Computed values

Crystal  Symmetry  Case  Functional  Remark  Result
the reaction Ta(NH3)Cl4* → Ta(NH3)Cl3* + Cl* on N-terminated ε-TaN(10-11)  -  -  harmonic transition-state theory on RPBE//rev-vdW-DF2  the saddle is mainly another motion than the bond's breaking  log10 of the forward rate constant in s⁻¹ (200 °C) 10.7; log10 of the forward rate constant in s⁻¹ (300 °C) 11.1; log10 of the forward rate constant in s⁻¹ (400 °C) 11.4; log10 of the backward rate constant in s⁻¹ (300 °C, per site at unit coverages) 2.7
splitting of chemisorbed HCl into chlorine and hydrogen adatoms on Ir(111) pre-covered by chlorine at 6.8 atoms/nm²  -  lateral cell area: 1.03 nm²  rev-vdW-DF2  this method missed its lab check on clean surfaces' barriers  reverse activation barrier from the separately adsorbed products 0.91 eV
dissociative electron attachment to gas-phase PtO₃ yielding PtO₂⁻ + O  -  -  B2GP-PLYP-D3(BJ)//ωB97X-D3(BJ)  not checked against measurements  thermochemical threshold energy at 0 K -0.35 eV
dissociation of adsorbed Ti(C₆H₆)₂ into adsorbed Ti(C₆H₆) and C₆H₆ on the Si-terminated C54 TiSi₂(111) surface  -  -  rev-vdW-DF2  this method missed its lab check; the saddle is mainly another motion than the bond's breaking  activation barrier from the adsorbed reactant 0.80 eV; energy of the transition state relative to the gas-phase reactant -0.26 eV
adsorbed BI₃ on Mo(110) with preadsorbed B at 23.2 atoms/nm²  -  lateral cell area: 1.12 nm²  rev-vdW-DF2  this method missed its lab check on clean surfaces; an adsorbed state may be short-lived  adsorption energy (negative if bound) -1.74 eV
amorphous InGaZnO₄  -  In atom (bonded to 6 O at 2.10 to 2.27 Å), quenched, defect-free, sample ID 8  HSE06 on r²SCAN geometries  such values missed their lab check, which had only other elements; a learned potential made the glass; the sign means little, as η is near 1  quadrupole coupling C_Q of ¹¹⁵In -156 MHz
α-cristobalite SiO2(101) with 4.9 single silanols per nm²  -  etch step (*O)3Si(SH) + HF(g) → (*O)2SiF(SH) + *OH (HF breaking the Si-O back bond), 1.63 nm² cell  HSE06-D3(BJ)//r²SCAN+rVV10 with a CCSD(T) cluster correction  r2SCAN+rVV10 missed its lab check on barriers  activation barrier (from the adsorbed state) 1.52 eV; transition-state energy (relative to the separated reactants) 1.01 eV; reverse barrier 0.34 eV; overall barrier (largest rise from any state to a later one) 1.52 eV
gas-phase dissociative ionization e⁻ + HfCp(OMe) → HfCp⁺ + OCH3 + 2 e⁻  -  -  r²SCAN-D4//ωB97X-D3(BJ)  not checked against measurements; a ground state's spin is unsure  thermochemical threshold energy at 0 K 11.05 eV
monolayer MgCl₂ on monolayer H-MoTe₂ in antiparallel AbA BaC stacking  -  stacking notation starts at the bottom, capitals mark anions, common in-plane lattice imposed on the layers  r²SCAN+rVV10  not checked against measurements  valence band maximum relative to the vacuum above (at K) -4.958 eV; share of the valence band maximum on layer 1 from the bottom 100 %; share of the valence band maximum on layer 2 from the bottom 0.00 %; conduction band minimum relative to the vacuum above (at K) -3.831 eV; share of the conduction band minimum on layer 1 from the bottom 100 %; share of the conduction band minimum on layer 2 from the bottom 0.00 %
Al self-diffusion in the plane of the Σ9 (114)[1-10] symmetric tilt GB of fcc Al  -  -  RPBE  the same calculation in r2SCAN missed its lab check  formation energy of the Al vacancy 0.51 eV; formation energy of the Al self-interstitial 0.47 eV
aqueous conversion of [FeCl2(H2O)4] (octahedral, quintet) to [FeCl2(H2O)3] (trigonal bipyramidal, quintet)  -  H₂O(l) used to balance the equation  ωB97M-V/SMD//B3LYP-D4 with no outer waters  not checked against measurements  standard Gibbs energy change at 25 °C -8.6 kJ/mol
clean NiSi(010) surface (indexed in Pnma with b as the shortest axis)  -  Si atom (in SiH; bonded to H, and to 4 Ni and Si of the surface) of reacted SiH2 (split into SiH (on Ni and Si) and H (on Ni)), surface coverage 0.89 nm⁻²  RPBE ΔSCF on r²SCAN+rVV10 geometries  its lab check passed, but had no case like this; the thin slab distorts; the surface is metastable, as it has a lower form; other products may be lower  core-level Si 2p3/2 binding energy (from the Fermi level, calibrated to one measured line) 99.81 eV; core-level Si 2p3/2 binding-energy shift (relative to the substrate's own line) 0.13 eV
OH-terminated m-HfO₂(-111) (terminal OH: 2.3 nm⁻², bridging OH: 2.3 nm⁻²)  -  Cl atom (bonded to Hf of the surface) of reacted HfCl4 (split into Cl3Hf (on Hf and O) and Cl (on Hf)), surface coverage 0.76 nm⁻²  PBEsol ΔSCF on r²SCAN+rVV10 geometries  not checked against measurements; other products may be lower  core-level Cl 2p3/2 binding-energy shift (relative to Cl bonded to Hf in gaseous HfCl4) -3.49 eV
perovskite CaHfO3  -  (001) film at +2% biaxial strain, space group P21/m  r²SCAN+rVV10  not checked against measurements  effective coordination number of Hf 6; largest displacement of Hf from its ideal site 0.00 Å; largest displacement of O from its ideal site 0.62 Å
amorphous oxide with a metal composition of In:Ga:Zn = 2:1:1  -  In atom (bonded to 5 O; 3.21 Å from the defect) at interstitial H (charge -1; as H on metal; nearest metals Zn at 1.5 Å, Ga at 2.1 Å, In at 2.6 Å, In at 3.2 Å and Ga at 3.5 Å)  DFT-r2SCAN  not checked against measurements; a learned potential made the glass; usually not the lowest form at this charge; without the cell's charged background, about 0.2 eV higher per unit of positive charge; with the core hole its sign may differ  initial-state In 1s binding-energy shift (relative to its element's mean in the defect-free film) 0.02 eV; initial-state In 1s binding-energy shift (relative to the same atom without the defect) -0.12 eV
amorphous oxide with a metal composition of In:Ga:Zn = 4:2:3  -  O atom (bonded to 4 In; 2.66 Å from the defect) at interstitial H (charge -1; as H on metal; nearest metals Zn at 1.6 Å, In at 1.9 Å, In at 2.4 Å, In at 3.1 Å and In at 3.2 Å)  HSE06 on r²SCAN geometries  such values missed their lab check; a learned potential made the glass; usually not the lowest form at this charge; includes a lasting rearrangement of the glass  quadrupole coupling C_Q of ¹⁷O -3.87 MHz
SiH₂I₂(ads) on HfSi(210) (Si-term., b < c < a)  -  -  rev-vdW-DF2  this method missed its lab check; some starts fell apart, so it may be short-lived  adsorption energy (negative if bound) -2.08 eV; formation energy (against HI(g), SiH4(g) and H2(g)) -3.41 eV
gaseous MoOCl(OtBu)  -  name: (tert-butoxo)chlorooxomolybdenum  B2GP-PLYP-D3(BJ)//ωB97X-D3(BJ)  not checked against measurements  vertical ionization energy 8.05 eV; adiabatic ionization energy 7.62 eV; vertical electron affinity 1.28 eV; adiabatic electron affinity 1.46 eV; anion vertical detachment energy 1.60 eV
wurtzite ZnO doped with 8.33% Mn on the cation sites  -  σ = 0, single SQS configuration, Zn₄₄Mn₄O₄₈  r²SCAN+rVV10  -  effective coordination number of Zn 4.0; mean bond length of Zn 1.968 Å; effective coordination number of Mn 4.0; mean bond length of Mn 2.031 Å; effective coordination number of O 4.0; mean bond length of O 1.972 Å
tetragonal Al₃Os₂  I4/mmm, #139  exactly stoichiometric  RPBE + transition-state theory with r²SCAN vibrations  the same calculation in r2SCAN missed its lab check on diffusion in compounds; uses lower magnetic states in which it wasn't relaxed; a lower path may exist  Arrhenius activation energy at 300 °C of the net-transport (not tracer) diffusivity of Al (along c) 4.12 eV; log10 of the net-transport (not tracer) diffusivity of Al in cm²/s at 100 °C (along c) -55.8; log10 of the net-transport (not tracer) diffusivity of Al in cm²/s at 300 °C (along c) -36.4; log10 of the net-transport (not tracer) diffusivity of Al in cm²/s at 400 °C (along c) -31.0
free-standing ZrO₂ slab (parent phase: tetragonal P42/nmc, orientation: (101), cation layers: 6)  -  indexed on a 3.6 × 3.6 × 5.2 Å cell, bare, doped with 1 Al for Zr and 1 interstitial H per 45 Å² cell, dopants in the outermost cation layer  one-shot HSE06 on r²SCAN+rVV10 orbitals and geometries  the same calculation in r2SCAN+rVV10 missed its lab check; the doped film is only metastable with the dopants in the middle  segregation energy from the film's middle (negative if favorable) -1.677 eV per Al
gas-phase reaction W(NEtMe)6 + H2O → W(NEtMe)5(OH) + HNEtMe  -  -  r²SCAN-D4//PBE0-D3(BJ)  not checked against measurements  reaction enthalpy at 298 K -52.7 kJ/mol
SiFI adsorbed at the (011) face of PtSi with Si termination (axis convention b < a < c)  -  -  rev-vdW-DF2  this method missed its lab check  formation energy (against HF(g), SiH4(g), HI(g) and H2(g)) -2.64 eV
F interstitial in amorphous In-Zn-O (In:Zn = 5:1)  -  site-averaged, Fermi level at the conduction band minimum (n-type limit), ½F₂ reference  DFT-HSE06  a learned potential made the glass; not checked against measurements  formation energy (charge -1) -2.76 eV